DFT results

Task: estimate the HSE06+BSE result for ordered Mg0.5Zn0.5O (P3m1, trigonal) (periodic 1/1 multilayer).
Answer: refractive index at 589 nm including excitonic effects 1.965